HSE06 on r2SCAN geometries run on amorphous InGaZnO₄ generated with a cooling rate of 270 K/ps, In atom (neighbours O at 2.06, 2.11, 2.16, 2.19 and 2.23 Å; nearest metal In at 3.22 Å; 4.35 Å from the defect) at an O vacancy (charge +1; the missing O was bonded to 3 In and 1 Ga; nearest metals In at 2.1 Å, In at 2.3 Å, Ga at 2.7 Å, In at 2.8 Å and In at 3.6 Å) (remark: not checked against measurements; a learned potential made the glass; it may ionize in a larger cell; this method's Ga and In couplings were 30 to 70% too small in two measured radicals; the isotropic part lacks core polarization; this form is never the stable one in HSE06) finished: ¹¹⁵In hyperfine tensor average (A_xx + A_yy + A_zz)/3 = 150 MHz, A_min(¹¹⁵In) (hyperfine principal value of smallest magnitude) = 148 MHz, A_mid(¹¹⁵In) (hyperfine principal value of intermediate magnitude) = 148 MHz, largest-magnitude principal value of the ¹¹⁵In hyperfine tensor = 153 MHz